DFT results

We ran PBEsol+DMFT on MnFeAlB2 (C2/m, No. 12) and found that its largest paramagnetic-state d-shell local moment at long times is 0.917 μB, its largest instantaneous d-electron local moment is 2.019 μB and its quasiparticle mass enhancement is 2.194.

When Fe on the Ir site (Fe_{Ir}) in Ca3Ir2Ge4 (C2/m, No. 12) (1 out of 8) is calculated with PBEsol+DMFT, the largest paramagnetic-state d-shell local moment at long times is 0.606 μB and the largest instantaneous d-electron local moment is 1.839 μB.

We ran PBEsol+DMFT on Fe4Co5 (I4/mmm, No. 139) and found that its largest paramagnetic-state d-shell local moment at long times is 2.241 μB and its largest instantaneous d-electron local moment is 2.586 μB.

When the (100) surface of FePt8 (I4/mmm) (8.3 Å film) is calculated with PBEsol+DMFT, the largest paramagnetic-state d-shell local moment at long times is 2.973 μB and the largest instantaneous d-electron local moment is 3.103 μB.